Calculated properties

- ZnF2(110), top Zn atom (originally bonded to 5 F) carrying 2 py (py = pyridine), 1.65 nm² cell: r2SCAN+rVV10 (remark: a state may be metastable) Bader charge on Zn 1.45 e, net Bader charge of all ligands 0.26 e, displacement of the Zn atom away from the surface 1.01 Å, length of the shortest bond between Zn and a surface atom 2.14 Å, CN of Zn to the surface (remaining bonds, excluding ligands) 4
- gas-phase reaction Ru(EtCp)Et(CO)2 + H2 → Ru(EtCp)H(CO)2 + C2H6: transition-state theory on r2SCAN-D4//PBE0-D3(BJ) (remark: not checked against measurements; oxidative addition wasn't searched) log10(k_obs/s⁻¹) under pseudo-first-order conditions, 100 Pa co-reactant, 200 °C -15.1, log10(k_obs/s⁻¹) under pseudo-first-order conditions, 100 Pa co-reactant, 300 °C -11.7, log10(k_obs/s⁻¹) under pseudo-first-order conditions, 100 Pa co-reactant, 400 °C -9.4
- ZnInGaO4 [R3m], Sb on Zn's site: DD-RSH-CAM (remark: a further charge may be stable) highest stable defect charge state 3 e, lowest stable charge state 0.00 e
- clean Ru(0001), reaction HfCl4 → HfCl3* + Cl* at a full inhibitor layer of butanal (bound by butanal → C4H7O* + ½ H2; 3.8 per nm²), less one molecule per cell,, 1.57 nm² cell: rev-vdW-DF2//r2SCAN+rVV10 (remark: not checked against measurements; the inhibitors move aside, over an unknown barrier) E(adsorbed products) − E(separated reactants) -2.36 eV
- Zn(C2H5)(dmap) adsorbed on Cu(111), dmap: 1-dimethylamino-2-propoxide: detailed balance with unit sticking on r2SCAN+rVV10//rev-vdW-DF2 (remark: the same calculation in rev-vdW-DF2 missed its lab check on binding energies) lg(k_des/s⁻¹) at T = 200 °C -2.7, lg(k_des/s⁻¹) at T = 300 °C 0.9, lg(k_des/s⁻¹) at T = 400 °C 3.3
- perovskite SrTiO3 with 4 Ca for Sr in 8 formula units, one quasi-random cell, (110) film at 0% biaxial strain, space group Pm: r2SCAN+rVV10 (remark: not checked against measurements; for one orientation of the dopants) ECoN(Ca) 8.2, largest Ca displacement magnitude u_max from ideal positions 0.47 Å, mean Ti–X distance (X = bonded atom) 1.940 Å, minimum Ti bond distance d_min 1.823 Å, ECoN(Ti) 5.6, largest Ti displacement magnitude u_max from ideal positions 0.18 Å
- Si2ON2 [Cmc21], Zn on Si's site: DD-RSH-CAM (remark: the carriers may be the host's own; a charge may not be stable; the host's gap may be too wide) (4+/2+) thermodynamic transition level above the valence band edge 0.68 eV, (4+/2+) thermodynamic transition level below the conduction band edge 7.43 eV
- gas-phase dissociative ionization e⁻ + PhNHMe → C7H8N⁺ (SMILES C[N]c1ccccc1) + H + 2 e⁻, parent molecule: N-methylaniline: r2SCAN-D4//ωB97X-D3(BJ) thermochemical threshold E_th(0 K) 11.25 eV
- the gas-phase reaction In(SH)3 → In(SH)2 + SH: a collision-limit estimate on r2SCAN-D4//PBE0-D3(BJ) (remark: not checked against measurements) common logarithm of an upper bound on the high-pressure-limit rate constant in s⁻¹ at 200 °C -13.8, common logarithm of an upper bound on the high-pressure-limit rate constant in s⁻¹ at 300 °C -8.2, common logarithm of an upper bound on the high-pressure-limit rate constant in s⁻¹ at 400 °C -4.3
- hydrogenated amorphous silicon carbonitride (a-SiCN:H, 21 at.% H, Si46N32C26H28 cell), one CH4 molecule, at one cell's bottleneck, in a ring of 8 Si, 4 C and 4 N atoms, centred 1.51 Å from the nearest atom of the undisturbed glass, closest contact H to H 1.81 Å: rev-vdW-DF2 on r2SCAN+rVV10 geometries (remark: not checked against measurements; the glass is a bond-switching model; for the intact gas, which may also react with the glass) E_TS − E_gas for permeation (TS: highest point of the easiest path through the glass, gas: free-gas reference state) 2.57 eV, diffusion barrier (highest point on the lowest-barrier path through the glass, relative to the lowest-energy site) 2.95 eV
- F_O defect in a-Ga-Zn-O (Ga/Zn = 2/1), at an O site originally bonded to Ga at 1.89 Å, Ga at 1.93 Å, Ga at 1.96 Å: HISS (remark: a learned potential made the glass; not checked against measurements; one site in one model) energy of the oxygen vacancy filling reaction with half a molecule of F2 (defect charge 0 unfilled and +1 filled, Fermi level at the conduction band minimum, negative if favoured) -4.74 eV, energy of the oxygen vacancy filling reaction with half a molecule of F2 (defect charge +2 unfilled and +1 filled, Fermi level at the conduction band minimum, negative if favoured) -5.14 eV
- Nb [Im-3m], free-standing wire, 0.79 nm across and running along [100],, 9 atoms per repeat: DFT (r2SCAN) (remark: magnetic here, unlike the bulk, perhaps spuriously) average bond length change upon relaxation from the ideal cut -3.3 %, maximum internuclear distance across the wire 6.0 Å